Simulation summary

## film of TiAl(101) on rock salt-structured LiCl(110)
r2SCAN+rVV10 with HSE06 band edges results
electron barrier: 2.80 eV